## TiRh8 in I4/mmm
DFT-PBEsol results
elastic stiffness c33: 408.0 GPa
elastic stiffness c44: 191.1 GPa
Poisson's ratio ν_H in the Hill approximation: 0.270
v_L (polycrystal): 6.357 km/s
aggregate shear-wave velocity V_S: 3.567 km/s
Debye characteristic temperature from elastic data: 494.8 K

## monoclinic Ag2SrTe2(010) surface in C2/c, 8.8 Å slab
r2SCAN+D3(BJ)-ATM results
surface formation energy: 0.61 J/m2

## KLiPdCl6 in P312
PET-OMat-S (machine-learned potential) results
volume per atom: 27.8 Å3/atom

## rhombohedral AgMgCl3 in R-3
DFT-r2SCAN results
unit-cell parameter a: 6.522 Å
c: 18.18 Å
density: 3.549 g/cm³
mean nearest-neighbour (NN) spacing: 2.527 Å
shortest interatomic distance: 2.500 Å

## monoclinic Cd2MgSe3 in C2/m
DFT-HSE06 results
heat of formation: -0.86 eV/atom

## Cs2TeI4 in I4/mmm
HISS results
CBM effective mass: 0.58 m_e

## monoclinic V3S4(010) surface in C2/m, 6.4 Å slab
DFT-r2SCAN results
remark: not the ground state
largest atomic spin magnetic moment: 2.335 μ_B

## UNI, neutral N vacancy in a sheet, 24-atom cell
DFT-PBEsol results
remark: doubtful
DOS near E_F (about ±0.4 eV): 1.633 states/eV per atom
spin polarisation near the Fermi level: 91.07 %

## BaMg2InGa in I4mm
DFT-r2SCAN results
unit-cell parameter a: 4.794 Å
c: 12.11 Å

## monoclinic Rh2CrTe4(001) surface in C2/m, 11.8 Å slab
DFT-HSE06 results
net magnetic moment μ: 0.48 Bohr magnetons per atom

## rhombohedral RuY7I12 in R-3, scandium atom occupying an yttrium lattice site (Sc_{Y}) (6-fold site), 1-in-14 replacement
DFT-HSE06 results
net spin magnetic moment per cell: 2 μ_B
largest atomic spin magnetic moment: 0.749 μ_B

## rhombohedral Ta6C3N in R3, germanium atom occupying a carbon lattice site (Ge_{C}) (site 3 of 3), 1-in-12 replacement
OFR2 results
remark: doubtful: it includes the strain energy of another functional's geometry
substitution energy: 4.30 eV

## monoclinic Ni2PtCo4 in Cm
DFT-r2SCAN results
unit-cell parameter a: 4.432 Å
b: 2.556 Å
c: 14.43 Å
density: 11.20 g/cm³
mean nearest-neighbour (NN) spacing: 2.472 Å
avg. distance from Pt to its 12 NNs: 2.617 Å

## Pt7Cu in Fm-3m, Sb substituting for Cu, 1 in 4
optB88-vdW results
remark: doubtful
DOS near E_F (about ±0.4 eV): 1.111 states/eV per atom

## PtPd3In4 in R-3m, neutral Pd-on-In antisite (next to 7 Pd and 1 Pt), 32-atom cell, from the pure elements
r2SCAN+SOC results
remark: doubtful: it includes the strain energy of another functional's geometry
E_form: 0.24 eV

## Sr2Cu in Pnma
SOGGA results
remark: doubtful: it includes the strain energy of another functional's geometry
heat of formation: 0.01 eV/atom